Simulation summary

When a neutral Cr-site vacancy (VCr) (7-fold site) in Cr3HfGe2 (P63/mmc, hexagonal) (calculated in a cell of 36 atoms) is calculated with PBEsol (remark: doubtful), the density of states within about 0.4 eV of the Fermi level is 0.657 states/eV per atom, the spin polarisation near the Fermi level is -37.28 %, the net spin moment of the cell is 11.17 μB and the largest spin moment on one atom is 1.728 μB.
We ran BEEF-vdW on a Ga dopant on a Co site (GaCo) in AlCu6Co (Pmmm, orthorhombic) (substitution level 1/4) and found that its density of states within about 0.4 eV of the Fermi level is 0.465 states/eV per atom, its spin polarisation near the Fermi level is -12.05 %, its net spin moment of the cell is 1.752 μB and its largest spin moment on one atom is 1.491 μB.
When ZnNb4Si (P4/mcc, tetragonal) is calculated with r2SCAN, the density of states within about 0.4 eV of the Fermi level is 0.666 states/eV per atom.
We ran r2SCAN+rVV10 on a Co dopant on a Rh site (CoRh) in Rh2Ir7La3 (C2/m, monoclinic) (substitution level 1/6) and found that its density of states within about 0.4 eV of the Fermi level is 0.804 states/eV per atom, its spin polarisation near the Fermi level is -3.44 %, its net spin moment of the cell is 2.277 μB and its largest spin moment on one atom is 1.972 μB.
When Zr6GeSb2 (P31m, trigonal) is calculated with r2SCAN, the density of states within about 0.4 eV of the Fermi level is 0.550 states/eV per atom.
We ran TM on Bi2TmO4Cl (P4/mmm, tetragonal) and found that its density of states within about 0.4 eV of the Fermi level is 0.390 states/eV per atom, its spin polarisation near the Fermi level is -99.90 % and its largest spin moment on one atom is 1.860 μB.
We ran r2SCAN+D3(BJ)-ATM on neutral H at an interstitial site (H_i) in Pd3PtSr2 (R-3m, rhombohedral) (calculated in a cell of 24 atoms) and found that its density of states within about 0.4 eV of the Fermi level is 0.422 states/eV per atom.
When a P dopant on a Se site (PSe) (site 2 of 6) in Pt3HfSe6Te2 (P3m1, trigonal) (substitution level 1/18) is calculated with BEEF-vdW, the density of states within about 0.4 eV of the Fermi level is 0.318 states/eV per atom.
When a Pb dopant on a Sb site (PbSb) (4-fold site) in Cu4Ba2AsSb3 (C222, orthorhombic) (substitution level 1/9) is calculated with OFR2, the density of states within about 0.4 eV of the Fermi level is 0.349 states/eV per atom.
When a Sb dopant on a S site (Sb_S) (site 4 of 8) in VMo2WS8 (P3m1, trigonal) (substitution level 1/24) is calculated with LDA, the density of states within about 0.4 eV of the Fermi level is 0.231 states/eV per atom, the net spin moment of the cell is 0.004 μB and the largest spin moment on one atom is 0.001 μB.
We ran HSEsol on a neutral Ru-site vacancy (VRu) in RuHf2Si2 (C2/m, monoclinic) (calculated in a cell of 30 atoms) and found that its density of states within about 0.4 eV of the Fermi level is 0.350 states/eV per atom.
We ran r2SCAN on a Sr dopant on a Nb site (SrNb) in C15 Cr2Nb (Fd-3m, cubic) (substitution level 1/8) and found that its density of states within about 0.4 eV of the Fermi level is 0.921 states/eV per atom.
We ran r2SCAN on Ti2Ta3C5 (R-3m, rhombohedral) and found that its density of states within about 0.4 eV of the Fermi level is 0.279 states/eV per atom.
We ran PBEsol on an atomically thin sheet of Ge9S9AsSe8 (middle pair) and found that its density of states within about 0.4 eV of the Fermi level is 0.130 states/eV per atom.
When IrRuLaP2 (P4/nmm, tetragonal) is calculated with optB88-vdW, the density of states within about 0.4 eV of the Fermi level is 0.370 states/eV per atom.
When a neutral Zr-site vacancy (VZr) (14-fold site) in AuMn2Zr3 (P4/mmm, tetragonal) (calculated in a cell of 24 atoms) is calculated with HISS, the density of states within about 0.4 eV of the Fermi level is 0.636 states/eV per atom, the spin polarisation near the Fermi level is -29.85 %, the net spin moment of the cell is 23.29 μB and the largest spin moment on one atom is 4.087 μB.
When Co3Si2 (C2/m, monoclinic) is calculated with PBEsol, the density of states within about 0.4 eV of the Fermi level is 0.528 states/eV per atom.
When a Sc dopant on a Ta site (ScTa) in Mo2W3Ta2 (C2/m, monoclinic) (dopant: Sc, 12.5%) is calculated with HSE06, the density of states within about 0.4 eV of the Fermi level is 0.403 states/eV per atom.
We ran r2SCAN+rVV10 on Pd5NiC2 (C2, monoclinic) and found that its density of states within about 0.4 eV of the Fermi level is 0.414 states/eV per atom.
We ran r2SCAN on Cu2LaGeSi (I4mm, tetragonal) and found that its density of states within about 0.4 eV of the Fermi level is 0.271 states/eV per atom.
We ran rVV10 on an Y dopant on a Hf site (YHf) in TiZrHf2Se8 (P2/m, monoclinic) (substitution level 1/6) and found that its density of states within about 0.4 eV of the Fermi level is 0.195 states/eV per atom.
We ran PBEsol on La2VRh3As4 (P-4m2) and found that its density of states within about 0.4 eV of the Fermi level is 0.558 states/eV per atom, its spin polarisation near the Fermi level is 15.02 % and its largest spin moment on one atom is 1.526 μB.
When Sn substituting for Al in V3Al (Pm-3n) (1 in 8) is calculated with TPSS, the density of states within about 0.4 eV of the Fermi level is 1.442 states/eV per atom.
We ran PBEsol on a neutral Ca-site vacancy (VCa) (13-fold site) in AlZnCa6 (C2/m, monoclinic) (calculated in a cell of 32 atoms) and found that its density of states within about 0.4 eV of the Fermi level is 0.906 states/eV per atom.